First-principles data

Crystal, Symmetry, System, Theory, Result
Au6CdAg, Cmmm, -, r2SCAN, volume 17.7 Å³/atom
scandium gallium nitride Sc4GaN5, "I4/m, tetragonal", at the lattice parameters of Sc4InN5, HSE06, calculated smallest direct gap 2.474 eV
CdMg4S2Te3, Cm, -, HSE06, calculated band gap 2.47 eV
lanthanum silver molybdenum oxide LaAgMo2O8, "I-4, tetragonal", -, PBEsol, formation energy -2.18 eV/atom